Calculated properties

According to r²SCAN+rVV10, Al2BeSiN4 (Pc) has a computed Kane energy E_P of the lowest direct interband transition of 4.67 eV.
At the r²SCAN+U level, CuNa4O3 (Cc) shows a computed Kane energy E_P of the lowest direct interband transition of 0.09 eV, a computed offset of the absorption edge above E_g of 0.07 eV, a birefringence value (Δn) at λ = 589 nm of 0.565 and a refractive index n (λ = 589 nm) of 2.12.